r2SCAN gives GaGeIn2La6 [F222] an average distance between Ge and its 8 nearest neighbours of 3.196 Å.
PBEsol predicts that Li6Be3Si2Ge [Imm2] has an average distance between Ge and its 8 nearest neighbours of 2.510 Å.
PBEsol gives GeLi9Si2 [Immm] (remark: doubtful) an average distance between Ge and its 8 nearest neighbours of 2.676 Å.